the reaction Ru(C2H5)Cp(CO)* → RuCp(CO)* + C2H5* on Ru(0001) by RPBE//rev-vdW-DF2 (remark: this method puts whole depositions too far uphill) -> ΔrE for separately adsorbed species -0.82 eV
bare Mo(110), reaction Et2S → C2H5S* + C2H5* (Et2S = diethyl sulfide), 1.12 nm² cell by optB88-vdW//r2SCAN+rVV10 (remark: not checked against measurements) -> energy of the adsorbed products relative to the separated reactants -3.17 eV